First-principles data

DFT-r2SCAN run on hexagonal Hf4In3 in No. 191 finished: crystallographic density Dx = 11.67 g/cm³, atomisation energy per atom = 4.88 eV/atom, Fermi-level density of states = 0.282 per eV per atom
DFT-r2SCAN run on rhombohedral Ce2Ni3Zn14 in No. 166 finished: crystallographic density Dx = 7.89 g/cm³, atomisation energy per atom = 2.55 eV/atom, Fermi-level density of states = 0.50 per eV per atom
r²SCAN+rVV10 run on rhombohedral Cs4Sn3Br12 in No. 166 finished: crystallographic density Dx = 4.42 g/cm³, decomposition energy ΔEd (compound minus competing phases) = 20 meV/atom, atomisation energy per atom = 3.03 eV/atom
r²SCAN+rVV10 run on CsKI3 in I4/mmm finished: crystallographic density Dx = 3.74 g/cm³, decomposition energy ΔEd (compound minus competing phases) = 41 meV/atom, atomisation energy per atom = 2.59 eV/atom
DFT-r2SCAN run on triclinic CsAs2F7 in No. 2 finished: crystallographic density Dx = 3.56 g/cm³, atomisation energy per atom = 3.71 eV/atom
DFT-r2SCAN run on orthorhombic PdRhTe in No. 62 finished: crystallographic density Dx = 10.23 g/cm³, decomposition energy ΔEd (compound minus competing phases) = 20 meV/atom, atomisation energy per atom = 4.24 eV/atom, Fermi-level density of states = 0.53 per eV per atom
r²SCAN+rVV10 run on cubic Na3P in No. 225 finished: crystallographic density Dx = 2.03 g/cm³, decomposition energy ΔEd (compound minus competing phases) = 44 meV/atom, atomisation energy per atom = 2.16 eV/atom; vs measured: Na3P (P63/mmc): density = 1.74 g/cm³
DFT-r2SCAN run on tetragonal Y2ScAs2 in No. 127 finished: crystallographic density Dx = 5.44 g/cm³, decomposition energy ΔEd (compound minus competing phases) = 82 meV/atom, atomisation energy per atom = 4.97 eV/atom, Fermi-level density of states = 0.70 per eV per atom
DFT-r2SCAN run on orthorhombic Mn6Fe3InGa2 in No. 44 finished: crystallographic density Dx = 7.40 g/cm³, atomisation energy per atom = 3.50 eV/atom, Fermi-level density of states = 0.627 per eV per atom
r²SCAN+U run on orthorhombic PbV3O6(PO4) in No. 33 finished: crystallographic density Dx = 4.16 g/cm³, decomposition energy ΔEd (compound minus competing phases) = 15 meV/atom
r²SCAN+U run on Na2NiSn2O6 in C2/m finished: crystallographic density Dx = 5.27 g/cm³, decomposition energy ΔEd (compound minus competing phases) = 12 meV/atom
DFT-r2SCAN run on hexagonal SrPt3Ga2 in No. 191 finished: crystallographic density Dx = 12.24 g/cm³, atomisation energy per atom = 5.03 eV/atom, Fermi-level density of states = 0.211 per eV per atom